Q: What does r2SCAN+rVV10 on rescaled PBEsol geometries give for the ledge along [001] on the (110)-oriented surface of RuAl (ruthenium aluminide) in Pm-3m (unreconstructed, one layer high, from the vicinal (430) surface with terraces 14.7 Å wide, second lowest-energy edge termination in PBEsol at midway chemical potentials, whose least coordinated atom is Ru with 8 neighbours, with 0.5 fewer Al atoms per period than the crystal and its terraces would have) (remark: run without spin, though a magnetic state lies lower; such dipoles came out smaller than the few measured ones)?
A: The step dipole moment per repeat unit (positive when it reduces the work function) is 0.187 D.

Task: estimate the rev-vdW-DF2 result for atomic nitrogen occupying a subsurface interstice of aluminum/nickel-terminated NiAl(110) (1.4 N atoms/nm², most stable site 2.15 to 4.3 Å deep).
Answer: N height above the topmost atoms of the clean surface -4.17 angstrom, nearest-neighbor N–Ni distance 1.87 angstrom, nearest-neighbor N–Al distance 1.98 angstrom and Bader charge on N -2.13 e

Q: What does optB88-vdW//r2SCAN+rVV10 give for the reaction [C2H5O]* + Ru(EtCp)(dmpd) → dmpd* + [C2H5O]Ru(EtCp) (Ru(EtCp)(dmpd) = (2,4-dimethylpentadienyl)(ethylcyclopentadienyl)ruthenium) at a full inhibitor layer of ethanol (bound by EtOH → C2H5O* + ½ H2; 6.7 per nm²) on pristine TiN(100) (1.78 nm² cell) (remark: not checked against measurements; from a constrained structure, not a true saddle; its electronic state is in doubt)?
A: The ETS relative to the separated reactants is 5.77 eV and the activation energy from the adsorbed state is 6.50 eV.

Q: What does rev-vdW-DF2 give for SiH3N(CH3)2 adsorbed on Co/Si-terminated CoSi(100) precovered with 1.3 iPr-amd per nm² (1.56 nm² cell, iPr-amd: N,N'-diisopropylacetamidinate) (remark: it may split as it lands)?
A: The sum of net atomic Bader charges over the adsorbate is -0.22 e, the change in work function due to adsorption is -0.20 eV and the highest harmonic wavenumber of the adsorbate is 3006 1/cm.

Task: estimate the harmonic transition-state theory on r2SCAN+rVV10//rev-vdW-DF2 result for SiCl3N(C(CH3)(NCH3))(CH3)* → Me-amd* + SiCl3* on Si-terminated IrSi(011) (b < a < c) (Me-amd: N,N'-dimethylacetamidinate) (remark: the same calculation in rev-vdW-DF2 missed its lab check on barriers; a lower, chelated state may have been missed; only an estimate, as no saddle converged).
Answer: decadic logarithm of the forward rate coefficient in s⁻¹ at 200 °C 5.1, decadic logarithm of the forward rate coefficient in s⁻¹ at 300 °C 6.5 and decadic logarithm of the forward rate coefficient in s⁻¹ at 400 °C 7.5

Task: estimate the transition-state theory on r2SCAN-D4//PBE0-D3(BJ) result for the gas-phase reaction SbH2(OMe) → SbH3 + HCHO (remark: not checked against measurements).
Answer: log10 of the high-pressure-limit rate constant in s⁻¹ at 200 °C -12.1, log10 of the high-pressure-limit rate constant in s⁻¹ at 300 °C -7.7 and log10 of the high-pressure-limit rate constant in s⁻¹ at 400 °C -4.5

Task: estimate the r2SCAN on r2SCAN+rVV10 geometries result for a vacancy of Al at the 180° domain wall on (10-10) in wurtzite AlN (the zigzag inversion boundary IDB*, charge -3, one defect per 185 Å² of wall) (remark: not checked against measurements; uncorrected for its images' field, which can attract the wall).
Answer: energy of attraction between the defect and the domain wall (negative if they repel) 0.694 eV and absolute energy difference between the two domains 0.000 eV

Q: What does transition-state theory on HSE06-D3(BJ)//r2SCAN+rVV10 give for the reaction [C6H4N3]* + Hf(NMe2)4 → NMe2* + [C6H4N3]Hf(NMe2)3 (Hf(NMe2)4 = tetrakis(dimethylamido)hafnium) at a full inhibitor layer of benzotriazole (bound by benzotriazole + OH* → C6H4N3* + H2O; 2.1 per nm²), less one molecule per cell, on amorphous SiO2 with 4.1 OH per nm² (1.45 nm² cell, gas at 10 Pa) (remark: not checked against measurements; an unconfirmed saddle; one patch of a glass that a learned potential made; the reference layer relaxed to a lower form; the slab has a lower form; with estimated vibrations)?
A: The Arrhenius activation energy of the reaction from the adsorbed state at 250 °C is 0.26 eV, the common logarithm of the forward reaction rate coefficient (per second, from the adsorbed state) at 250 °C is 10.5, the log10 of the reverse rate constant in s⁻¹ at 250 °C is 1.0 and the log10 of the reaction probability at 250 °C is -2.7.

Q: What does LDA give for Y-substituted polar orthorhombic Hf0.5Zr0.5O2 with Y on 6.25% of cation sites and 1.56% of the O sites vacant to compensate it ((111) film at -1% biaxial strain, one quasi-random Hf15Zr15Y2O63 cell, single domain, axis 1 the long one and 3 along the polarization as counted from fluorite) (remark: not checked against measurements)?
A: The elastic modulus C44 is 86 GPa, the elastic modulus C55 is 89 GPa and the elastic modulus C66 is 125 GPa.

Q: What does ωB97X-D3(BJ) give for gas-phase H2 activation by IrCl3 through oxidative addition to yield IrH2Cl3?
A: The Hirshfeld charge of Ir in the first reactant is 0.28 e, the length of the reacting H–H bond in the second reactant is 0.76 angstrom and the Mayer bond order of the reactive hydrogen–hydrogen bond in reactant 2 is 1.00.

Q: What does PBE0-D3(BJ)//ωB97X-D3(BJ) give for ZnCl⁻ formation by electron attachment to gas-phase ZnFCl with loss of a neutral fluorine atom (remark: not checked against measurements)?
A: The thermochemical threshold at 0 K is 2.93 eV.

Q: What does r2SCAN give for an extra K atom in amorphous Si4O5N2 (charge +1, Fermi level at mid-gap, mean over cells' lowest sites) (remark: not checked against measurements; a learned potential made the glass)?
A: The E_sol (ref. bulk K) is -2.09 eV and the solution energy relative to a free potassium atom is -2.93 eV.

Task: estimate the r2SCAN result for wurtzite AlN with Zn on 8.33% of the cation sites and Ge on 8.33% of the cation sites (stress-free, one quasi-random Al40Zn4Ge4N48 cell, single domain) (remark: the same calculation in r2SCAN+rVV10 missed its lab check).
Answer: d33 4.6 pm/V, d31 -1.9 pm/V, d15 -2.7 pm/V and substrate-clamped piezoelectric response d33,f along c 3.51 pm/V

Task: estimate the ωB97M-V//ωB97X-D3(BJ) result for gaseous C6H4Br (SMILES Brc1[c]cccc1) (remark: not checked against measurements).
Answer: adiabatic EA 1.83 eV

Task: estimate the RPBE result for an ordered alloy with Al on 1 of 4 Ga sites in GaN in P63mc (wurtzite structure, neutral Ga3AlN4 cell of symmetry P3m1, Al fills whole (0001) planes, in shear on (10-10) along [-12-10], other stresses relaxed) (remark: not checked against measurements; earlier instabilities weren't tested).
Answer: ideal shear strength (first maximum of the true stress) 18.7 GPa, γ_eng at τ_peak 28 % and relative change in ideal shear strength τ_max vs. the pure host 0.8 %

Q: What does HSE06 on r2SCAN+rVV10 geometries give for w-GaN:Sc with Sc at 25% of cation sites ((0001) film at +2% biaxial strain, one quasi-random Ga36Sc12N48 cell, uniform polarization reversal through the layered hexagonal structure)?
A: The calculated energy gap (at the transition state) is 2.99 eV.

Task: estimate the a collision-limit estimate on ωB97M-V//PBE0-D3(BJ) result for the gas-phase reaction AlHMe2 → AlMe2 + H (remark: not checked against measurements).
Answer: log₁₀ of the upper-bound high-pressure-limit rate coefficient in s⁻¹ at 200 °C -23.6, log₁₀ of the upper-bound high-pressure-limit rate coefficient in s⁻¹ at 300 °C -16.6 and log₁₀ of the upper-bound high-pressure-limit rate coefficient in s⁻¹ at 400 °C -11.7

Q: What does ωB97M-V//ωB97X-D3(BJ) give for the gas-phase dissociation InMe(OiPr)⁻ → InMe + OiPr⁻ (remark: not checked against measurements)?
A: The ΔE_diss(0 K) is 1.95 eV.

Q: What does LAK on r2SCAN geometries give for an In atom (bonded to 6 O; 3.49 Å from the defect) at an O vacancy holding one H (charge +1; as H on metal; the missing O was bonded to 2 In and 1 Ga; nearest metals Ga at 1.9 Å, In at 2.1 Å, In at 2.5 Å, Ga at 3.5 Å and In at 3.5 Å) in a-InGaZnO4 (cooling rate 270 K/ps) (remark: such values missed their lab check, which had only other elements; a learned potential made the glass)?
A: The ¹¹⁵In C_Q is -208 MHz.

Q: What does PBE0-D3(BJ) give for the gas-phase reaction Al(C2H5)2(CH3O) → AlH(C2H5)2 + HCHO?
A: The ν‡ (magnitude of the imaginary frequency) is 316 1/cm, the C–H distance in the transition state, breaking bond is 2.344 angstrom, the Al–O distance in the transition state, breaking bond is 2.047 angstrom and the aluminum-hydrogen distance in the activated complex (bond being formed) is 1.643 angstrom.

Task: estimate the RPBE result for one cobalt atom adsorbed on the bare (001) face of β-phase Mo2N (unreacted with the surface) (remark: the same calculation in r2SCAN+rVV10 missed its lab check).
Answer: energy released on adsorbing a free atom from vacuum (positive if exothermic) 3.18 eV

Q: What does LDA + Kubo-Greenwood on PBEsol geometries give for a random distribution of aluminum vacancies in IrAl in Pm-3m (2.8 per 100 lattice sites, or 6% of the Al sites, atoms at rest, averaged over directions) (remark: not checked against measurements; over 15% unsure, as the sampled cells differ; the extrapolation to zero broadening is over 20% unsure; the cells have too few levels near the Fermi level for a sure extrapolation; may be somewhat high, as the method gives the perfect crystal a resistivity too; spin-orbit coupling, which is left out, would probably raise it)?
A: The residual (zero-temperature) resistivity is 10.3 micro-ohm cm and the ratio of residual resistivity ρ0 to defect content is 3.6 μΩ cm per % of sites.

Task: estimate the r2SCAN+rVV10//rev-vdW-DF2 result for *CH3CH → *CH3C + *H over Mo(111) (remark: the same calculation in rev-vdW-DF2 missed its lab check).
Answer: ETS − EIS, with the adsorbed reactant as initial state 0.16 eV

Q: What does harmonic transition-state theory on rev-vdW-DF2 give for *CH3CHOH → *CH3CHO + *H over Cu(111) (remark: this method missed its lab check on barriers)?
A: The decadic logarithm of the forward rate coefficient in s⁻¹ at 200 °C is 9.6, the decadic logarithm of the forward rate coefficient in s⁻¹ at 300 °C is 10.5, the decadic logarithm of the forward rate coefficient in s⁻¹ at 400 °C is 11.2 and the 300 °C reverse rate constant per site at unit coverages, log10(k/s⁻¹) is 5.3.

Task: estimate the ωB97X-D3(BJ) result for gaseous Ir(Me-amd)(C2H4)⁻ (doublet, anion of: (N,N'-dimethylacetamidinato)(ethylene)iridium).
Answer: Ir partial atomic charge (Hirshfeld) -0.03 e, Hirshfeld charge on the N,N'-dimethylacetamidinato ligand -0.44 e, Hirshfeld charge of the ethene ligand -0.53 e, Hirshfeld spin density on Ir 0.96, Hirshfeld spin population on the N,N'-dimethylacetamidinato ligand 0.04 and Hirshfeld spin population on the ethylene ligand -0.01

Task: estimate the PBE0-D3(BJ) result for the gas-phase reaction Al(NEt2)3 + H2S → Al(NEt2)2(SH) + HNEt2 (remark: not checked against measurements).
Answer: enthalpy change of the reaction at 298 K -36.0 kJ mol⁻¹ and entropy change of the reaction at 298 K and 1 bar 42 J/(mol K)

Task: estimate the PBEsol ΔSCF on r2SCAN+rVV10 geometries result for an F atom (in F5W; bonded to W, and to W of the surface; one of 4 alike) of the adsorbed product of the step WF6 → WF5* + F* on uncovered (110) face of tungsten (coverage 0.88 per nm²) (remark: not checked against measurements; the product may have lower forms).
Answer: F 1s binding energy shift relative to F bonded to W in gas-phase WF6 (work function of the adsorbate-free surface added) -3.84 eV

Q: What does scalar-relativistic ωB97M-V give for the isolated neutral K–Pb diatomic system (lowest electronic state found, relative to the separate atoms) (remark: not checked against measurements; lacks spin-orbit coupling, which matters here)?
A: The interaction energy at a separation of 1 Å is 190.1 eV, the interaction energy at a separation of 1.1 Å is 128.8 eV, the interaction energy at a separation of 1.2 Å is 88.71 eV, the interaction energy at a separation of 1.3 Å is 61.64 eV, the interaction energy at a separation of 1.4 Å is 43.06 eV and the interaction energy at a separation of 1.5 Å is 30.19 eV.

Q: What does harmonic transition-state theory on optB88-vdW//rev-vdW-DF2 give for F atom transfer from adsorbed SiCl3F to the Si-terminated TaSi2(10-12) surface, leaving SiCl3* (remark: the same calculation in rev-vdW-DF2 missed its lab check on barriers; the saddle is mainly another motion than the bond's breaking)?
A: The decadic logarithm of the forward rate coefficient in s⁻¹ at 200 °C is 5.0, the decadic logarithm of the forward rate coefficient in s⁻¹ at 300 °C is 6.2, the decadic logarithm of the forward rate coefficient in s⁻¹ at 400 °C is 7.1, the 300 °C reverse rate constant per site at unit coverages, log10(k/s⁻¹) is 2.6 and the reactive sticking coefficient at 300 °C (log10) is -5.8.

Task: estimate the scalar-relativistic r2SCAN result for the isolated neutral Be–S diatomic system (lowest electronic state found, positive if the S end is positive).
Answer: electric dipole moment μ(r = 0.3 Å) -1.30 D, electric dipole moment μ(r = 0.35 Å) -0.84 D, electric dipole moment μ(r = 0.4 Å) -0.43 D, electric dipole moment μ(r = 0.45 Å) -0.08 D, electric dipole moment μ(r = 0.5 Å) 0.23 D and electric dipole moment μ(r = 0.6 Å) 0.66 D

Q: What does r2SCAN + spin-orbit coupling give for YAuSi in P6_3/mmc (r2SCAN structure)?
A: The ballistic conductance per unit area across the (0001) plane is 0.372 ×10¹⁵ S/m², the ballistic conductance per unit area across the (10-10) plane is 0.362 ×10¹⁵ S/m², the ballistic conductance per unit area across the (11-20) plane is 0.353 ×10¹⁵ S/m² and the ballistic conductance per unit area across the (10-11) plane is 0.370 ×10¹⁵ S/m².

Q: What does rev-vdW-DF2 on r2SCAN+rVV10 geometries give for the reaction Si-O + NH3 → Si-NH2 + H-O of one molecule with one Si-O bond in organosilicate glass (SiCOH) with 25% of the bridging O atoms replaced by CH2 (Si32C16O48H32 supercell) (at one 1.62 Å bond picked for a low transition state, with the attacked Si bonded to 4 O, and the leaving O to 2 Si at an angle of 162° to the bond) (remark: the same calculation in r2SCAN+rVV10 missed its lab check on reaction energies; the glass is a bond-switching model)?
A: The reaction energy ΔE referenced to the isolated molecule and the bare glass, negative if favorable is 0.13 eV.